Simulation summary

compound  space group  case  method  result
CuNi2  I4/mmm, tetragonal  -  PBE  ΔEf 0.03 eV/atom
In9Ni4La11  Cmmm, orthorhombic  +1.12% shear strain between [001] and [010]  PBEsol  density of states within about 0.4 eV of the Fermi energy 0.737 states/eV per atom; energy relative to the unstrained structure 0.395 meV per atom; σ_shear 0.432 GPa